an N vacancy with added 2 H near the interface of Al2O3 on GaN(0001) (4.1 Å into the GaN from interface 1, the Ga face, (0001), of GaN against Al2O3) was studied in HSE (remark: one site in one model; not checked against measurements), where its passivation reaction energy Er (products minus reactants) using H2 molecules as the reference, with the Fermi level halfway between the GaN band edges equals 0.20 eV.

Within HSE, a Ga vacancy with added 2 H near the interface of Si3N4 on the polar faces of Al0.25Ga0.75N (Al0.25Ga0.75N side of interface 1 with Si3N4 (Al0.25Ga0.75N(0001), metal polarity), distance 3.2 Å) (remark: one site in one model; not checked against measurements) is found to have a passivation reaction energy Er (products minus reactants) using H2 molecules as the reference, with the Fermi level halfway between the Al0.25Ga0.75N band edges of -5.21 eV.

Within HSE, defect complex of W_Ga and H near the interface of amorphous Al2O3 on amorphous InGaZnO4 (at a depth of 2.6 Å in amorphous InGaZnO4 from interface 2) (remark: one site in one model; includes a wider rearrangement of the stack; an unsure charge correction; its depth differs with its charge; not checked against measurements) is found to have an energy change on passivation, atoms exchanged with H2 molecules, Fermi level at midgap of amorphous InGaZnO4 (negative if exothermic) of -2.22 eV.

Within r²SCAN, N on Si's site with added H near the interface of Si2N2O on Si(001) (3.9 Å into the Si from interface 1) (remark: one site in one model; an unsure charge correction; not checked against measurements) is found to have an energy of the passivation reaction with respect to free H2 molecules, for a Fermi level at the center of the Si bandgap (negative values exothermic) of -1.84 eV.

Within HSE, an O vacancy with added H near the interface of amorphous HfO2 on amorphous In2O3 (2.0 Å into the amorphous HfO2 from interface 1) (remark: one site in one model; includes a wider rearrangement of the stack; a lower structure may be missing; the passivant doesn't stay bonded at the defect; not checked against measurements) is found to have an energy change on passivation, atoms exchanged with H2 molecules, Fermi level at midgap of amorphous In2O3 (negative if exothermic) of -2.19 eV.

substitutional N at the O site with added H near the interface between amorphous Al2O3 and bixbyite In2O3(001) (2.5 Å inside the bixbyite In2O3 layer, measured from interface 1) was studied in HISS (remark: one site in one model; includes a wider rearrangement of the stack; an unsure charge correction; the passivant doesn't stay bonded at the defect; its depth differs with its charge; not checked against measurements), where its passivation reaction energy with respect to H2 molecules, with the Fermi level at midgap of bixbyite In2O3 (negative = exothermic) equals -1.88 eV.

Within r²SCAN, phosphorus substituting for silicon with added hydrogen close to the interface between HfO2 and Si(001) (8.5 Å deep in Si, interface 1, top HfO2/Si(001) interface) (remark: one site in one model; the passivant doesn't stay bonded at the defect; not checked against measurements) is found to have an energy of the passivation reaction with respect to free H2 molecules, for a Fermi level at the center of the Si bandgap (negative values exothermic) of 1.13 eV.

Within HSE, an O vacancy with added 2 H near the interface of amorphous ZrO2 on amorphous Al2O3 (0.1 Å into the amorphous Al2O3 from interface 1) (remark: one site in one model; the defect moves or rebonds away from this site; a lower structure may be missing; the passivant doesn't stay bonded at the defect; its depth differs with its charge; not checked against measurements) is found to have an energy change on passivation, atoms exchanged with H2 molecules, Fermi level at midgap of amorphous ZrO2 (negative if exothermic) of -0.48 eV.

Within r²SCAN+rVV10, an O dangling bond (backed by one Si) with added H near the interface of amorphous SiO2 on monolayer MoS2 (at a depth of 0.5 Å in amorphous SiO2 from interface 1) (remark: one site in one model; a lower structure may be missing; the same calculation in HSE06 missed its lab check) is found to have a passivation reaction energy (negative if exothermic) exchanging atoms with H2 molecules at a Fermi level at mid-gap of monolayer MoS2 of -2.32 eV.

P on Si's site with added H near the interface of pseudomorphic Si0.5Ge0.5 on Si(001) (3.4 angstroms inside the silicon from interface 1) was studied in HSE (remark: one site in one model; the passivant doesn't stay bonded at the defect; its depth differs with its charge; not checked against measurements), where its passivation reaction energy Er (products minus reactants) using H2 molecules as the reference, with the Fermi level halfway between the Si0.5Ge0.5 band edges equals 0.97 eV.

an O vacancy with added 2 H near the interface of HfO2/SiO2 on Si0.75Ge0.25(001) strained to Si (0.9 Å into the amorphous SiO2 from interface 1, the upper (001) face of Si0.75Ge0.25 against SiO2) was studied in r²SCAN (remark: one site in one model; not checked against measurements), where its passivation reaction energy Er (products minus reactants) using H2 molecules as the reference, with the Fermi level halfway between the Si0.75Ge0.25 band edges equals -1.31 eV.

N on Si's site with added H near the interface of SiO2 on Si0.75Ge0.25(001) strained to Si (2.4 Å deep in Si0.75Ge0.25, measured from interface 1) was studied in HISS (remark: one site in one model; includes a wider rearrangement of the stack; not checked against measurements), where its passivation reaction energy Er (products minus reactants) using H2 molecules as the reference, with the Fermi level halfway between the Si0.75Ge0.25 band edges equals -0.15 eV.

a dangling bond on oxygen bridging two hafnium atoms, with hydrogen introduced, near the interface of an amorphous HfO2 film on a single layer of MoS2 (at a depth of 1.4 Å in amorphous HfO2 from interface 2) was studied in HISS (remark: one site in one model; a lower structure may be missing; not checked against measurements), where its passivation reaction energy (negative if exothermic) exchanging atoms with H2 molecules at a Fermi level at mid-gap of monolayer MoS2 equals -2.58 eV.

the H-decorated V_Ga near the interface of Al0.25Ga0.75N grown pseudomorphically on GaN(0001) (4.2 Å into the Al0.25Ga0.75N from interface 1, the Ga face, (0001), of GaN against Al0.25Ga0.75N) was studied in HISS (remark: one site in one model; not checked against measurements), where its passivation reaction energy Er (products minus reactants) using H2 molecules as the reference, with the Fermi level halfway between the GaN band edges equals -2.75 eV.

V_Si + 3 H near the Si3N4/Si(001) interface (1.2 angstroms inside the silicon from interface 1) was studied in HISS (remark: one site in one model; includes a wider rearrangement of the stack; the carrier is trapped on other atoms nearby; not checked against measurements), where its energy of the passivation reaction with respect to free H2 molecules, for a Fermi level at the center of the Si bandgap (negative values exothermic) equals -1.99 eV.

an N vacancy with added H near the interface of Si3N4 on the polar faces of GaN (6.0 Å into the GaN from interface 2, the N face, (000-1), of GaN against Si3N4) was studied in HSE (remark: one site in one model; the passivant doesn't stay bonded at the defect; not checked against measurements), where its passivation reaction energy Er (products minus reactants) using H2 molecules as the reference, with the Fermi level halfway between the GaN band edges equals 0.27 eV.

Within HISS, the oxygen vacancy with added hydrogen near the interface between Si4O5N2 and (001) silicon (0.6 angstroms inside the silicon from interface 2) (remark: one site in one model; a nearby site is lower; a lower state of another sort isn't counted; not checked against measurements) is found to have an energy of the passivation reaction with respect to free H2 molecules, for a Fermi level at the center of the Si bandgap (negative values exothermic) of 0.41 eV.

Within HISS, a regular As-As bond with added 2 H near the interface of Al2O3 on As-terminated GaAs(001) (1.0 Å into the GaAs from interface 1, the upper As-terminated (001) face of GaAs against Al2O3) (remark: one site in one model; not checked against measurements) is found to have a passivation reaction energy Er (products minus reactants) using H2 molecules as the reference, with the Fermi level halfway between the GaAs band edges of 0.03 eV.